Simulation summary

PBEsol on HSE06 geometries predicts that a Ru(i) center in α-GaN (charge +1, spin 1/2, about Cs symmetry, nucleus: Ga with 4 N at 1.90 to 1.94 Å, 4.2 Å from the atom with the most spin) (remark: this charge is never the stable one) has a nuclear quadrupole coupling constant (NQCC) of gallium-69 of 2.85 MHz and a N↑ − N↓ in the atom's Voronoi cell of 0.028 electrons. PBEsol on HSE06 geometries gives a Bi(Ga) center in beta-Ga2O3 (charge +1, spin 1/2, on the Ga site with 6 O at a mean 2.00 Å, about Cs symmetry, nucleus: Ga with 4 O at 1.81 to 1.85 Å, 3.44 Å from the atom with the most spin, mean of 2 alike) a nuclear quadrupole coupling constant (NQCC) of gallium-69 of -25.3 MHz and a N↑ − N↓ in the atom's Voronoi cell of 0.005 electrons. HSE06 gives the Ga(Hf)-V(O) associate in ordered Hf0.5Zr0.5O2 in Pc (polar orthorhombic phase, Hf and Zr in alternate (001) planes, charge -2, spin 1/2, on the O site with 2 Hf and 1 Zr at a mean 2.11 Å, about C1 symmetry, nucleus: Ga with 2 O at 1.97 to 2.04 Å, part of the defect, 3.05 Å from the atom with the most spin) a nuclear quadrupole coupling constant (NQCC) of gallium-69 of -39.9 MHz, an asymmetry parameter of the electric-field-gradient (EFG) tensor of 0.84, a N↑ − N↓ in the atom's Voronoi cell of 0.233 electrons, an atomic s spin population ρs (PAW sphere) of 0.035 electrons, a site-projected net spin of p character (PAW sphere) of 0.085 electrons and a d-projected spin magnetization within the atom's PAW sphere of 0.005 electrons. HSE06 predicts that the Ga(Zn)-Li(Zn) associate in GaInO4Zn in P2/m (Ga and Zn ordered in rows, charge +1, spin 1/2, about C1 symmetry, nucleus: Ga with 4 O at 1.83 to 1.88 Å, 2.65 Å from the atom with the most spin) has a nuclear quadrupole coupling constant (NQCC) of gallium-69 of -8.84 MHz, an asymmetry parameter of the electric-field-gradient (EFG) tensor of 0.84, a N↑ − N↓ in the atom's Voronoi cell of -0.004 electrons, an atomic s spin population ρs (PAW sphere) of -0.002 electrons, a site-projected net spin of p character (PAW sphere) of -0.004 electrons and a d-projected spin magnetization within the atom's PAW sphere of 0.001 electrons. PBEsol on HSE06 geometries gives the Ga(Al)-V(O) associate in α-Al2O3 (charge -1, spin 1/2, about C1 symmetry, nucleus: Ga with 3 O at 1.99 to 2.21 Å, part of the defect and with the most spin) a nuclear quadrupole coupling constant (NQCC) of gallium-69 of 55.5 MHz and a N↑ − N↓ in the atom's Voronoi cell of 0.285 electrons. DD-PBE0 on HSE06 geometries predicts that Ga on Zr's site next to Hf on Zr's site in monoclinic ZrO2 in P21/c (charge 0, spin 1/2, about C1 symmetry, nucleus: Ga with 6 O at 1.91 to 2.17 Å, part of the defect, 2.17 Å from the atom with the most spin) (remark: a lower, rearranged state exists) has a nuclear quadrupole coupling constant (NQCC) of gallium-69 of 24.1 MHz and a N↑ − N↓ in the atom's Voronoi cell of -0.007 electrons. r2SCAN on HSE06 geometries predicts that the Ga(Al)-H(i) associate in 2H-AlN (charge 0, spin 1/2, about Cs symmetry, nucleus: Ga with 4 N at 1.94 to 1.95 Å, part of the defect, 2.46 Å from the atom with the most spin) (remark: this charge is never the stable one; the sign means little, as η is near 1) has a nuclear quadrupole coupling constant (NQCC) of gallium-69 of -3.17 MHz.